According to LDA on PBEsol geometries, randomly distributed N interstitials in Mo$_3$Si (trimolybdenum silicide) (space group Pm-3n) (6.2 per 100 lattice sites) has an electronic density of states at the Fermi energy, N(E$_F$) of 0.51 states/(eV atom).